Calculated properties

| crystal | space group | system | theory | workfunction [eV] |
|---|---|---|---|---|
| (010)-oriented ZrTi₂N₃ surface | Immm, orthorhombic | 4.4-Å-thick slab | DFT (PBE) | 2.61 |
| (001)-oriented AuCuSn₂ surface | Pnnm, orthorhombic | 4.4-Å-thick slab | DFT (PBE) | 4.31 |